First-principles data

reaction Cu(P(CH3)3)(acac)* → Cu(CH3C(O)CHC(CH2)O)(P(CH3)3)* + H* on Cu(111), acac: acetylacetonate
functional: optB88-vdW//rev-vdW-DF2
remark: this method puts whole depositions too far uphill
reaction energy at infinite separation of the adsorbed species: 0.43 eV

dissociation of CH3O* into HCHO* and H* on N-terminated ε-TaN(10-11)
functional: r2SCAN+rVV10//rev-vdW-DF2
remark: not checked against measurements
reaction energy at infinite separation of the adsorbed species: -0.76 eV

the reaction MoBr2* → MoBr* + Br* on Si-terminated Mo5Si3(110)
functional: rev-vdW-DF2
remark: this method puts whole depositions too far uphill
reaction energy at infinite separation of the adsorbed species: 0.49 eV

surface reaction CHNC_ads → CH_ads + CN_ads at the Co/Si-terminated (110) surface of CoSi2
functional: RPBE//rev-vdW-DF2
remark: not checked against measurements
reaction energy at infinite separation of the adsorbed species: -0.18 eV

splitting of surface-bound SiH3SiHSiH3 into surface-bound SiH3SiH and SiH3 on the Si-terminated (210) face of HfSi (b shortest, a longest)
functional: RPBE//rev-vdW-DF2
remark: not checked against measurements; an adsorbate has partly split
reaction energy at infinite separation of the adsorbed species: -0.08 eV

the reaction AlH2(EtCp)* → AlH2* + (EtCp)* on Al-terminated Ni2Al3(10-11)
functional: optB88-vdW//rev-vdW-DF2
remark: this method puts whole depositions too far uphill; an adsorbate's ring lies on the surface, and has nearly left its metal
reaction energy at infinite separation of the adsorbed species: -0.56 eV

fluorinated m-ZrO2(-111), F areal density 18.0 × 10¹⁴ cm⁻², ligand transfer F* + TiCl4 → Cl* + TiFCl3, which hands Cl to a top Zr atom (originally bonded to 5 F and 3 O; already with 1 Cl in place of as many F), 1.33 nm² surface cell
functional: ωB97M-V//r2SCAN+rVV10
remark: not checked against measurements; the ligand ends on another atom; the starting surface has a lower form; the surface is metastable, as it has a lower form
ΔE_rxn from the most strongly bound state found to the separated products: 1.22 eV

Re(0001) with 3.8×10¹⁴ cm⁻² O adsorbed on the terrace, etch step *ReO2 + *O → ReO3(g) (the Re is an adatom, and takes O from the terrace), 1.05 nm² surface cell
functional: rev-vdW-DF2//r2SCAN+rVV10
remark: not checked against measurements; the open-shell product is less sure
energy of reaction with the products at infinite separation: 4.91 eV
E_des(product): 4.28 eV
E_des of the product from its lowest-energy adsorbed state found: 4.45 eV

the reaction CHOH* → HCO* + H* on Rh(100)
functional: optB88-vdW//rev-vdW-DF2
remark: not checked against measurements
reaction energy at infinite separation of the adsorbed species: -0.67 eV

the reaction Al(dmap)Cl* → Al(dmap)* + Cl* on Al/Cu-terminated θ-CuAl2(101), dmap: 1-dimethylamino-2-propoxide
functional: r2SCAN+rVV10//rev-vdW-DF2
remark: this method puts whole depositions too far uphill
reaction energy at infinite separation of the adsorbed species: 0.19 eV

Ge(100)-(2×1) slab fully Cl-capped at the dimers, one Cl per dimer atom, etch step (*Ge)2(*GeCl)GeCl + F(g) → (*Ge)2GeClF + *GeCl• (F• breaking the Ge-Ge dimer bond), 1.28 nm² surface cell
functional: HSE06-D3(BJ)//r2SCAN+rVV10
remark: not checked against measurements
product energy with respect to the separated reactants: -2.79 eV
energy change of reaction from isolated reactants to product, best site found: -3.05 eV

reaction Hf(N(CH3)2)3(NH3)(Cp)* → Hf(HN(CH3)2)(N(CH3)2)2(NH2)(Cp)* on Hf/N-terminated HfN(100)
functional: r2SCAN+rVV10//rev-vdW-DF2
remark: this method puts whole depositions too far uphill
reaction energy at infinite separation of the adsorbed species: -0.89 eV

the reaction AlH(N(CH3)2)2* → Al(N(CH3)2)2* + H* on Al/Ru-terminated RuAl(110)
functional: rev-vdW-DF2
remark: this method puts whole depositions too far uphill
reaction energy at infinite separation of the adsorbed species: 0.21 eV

otherwise bare Si(001) 2×1 surface whose outermost layer is Ge, reaction CH2* → CH* + H* (decomposition of an adsorbed fragment; the group's H moves to a surface Ge atom that is three or more bonds from its site) bridging neighbouring atoms of two dimers in one row (Ge and Ge), 2.36 nm² supercell
functional: rev-vdW-DF2//r2SCAN+rVV10
remark: not checked against measurements; a state with two lone dangling bonds may have a lower, spin-polarized form; the surface rearranged as it relaxed
ΔE: 1.68 eV

clean Si(001)-2×1, reaction H2S(g) → SH* + H* (dissociative adsorption) at facing atoms of two dimer rows (bare Si and bare Si), 2.36 nm² cell
functional: rev-vdW-DF2//r2SCAN+rVV10
remark: not checked against measurements; a state with two lone dangling bonds may have a lower, spin-polarized form
E_rxn (product vs. separated reactants): -2.03 eV

SiHF2* dissociation to SiHF* + F* at the (100) surface of iridium
functional: optB88-vdW//rev-vdW-DF2
remark: not checked against measurements
reaction energy at infinite separation of the adsorbed species: 0.72 eV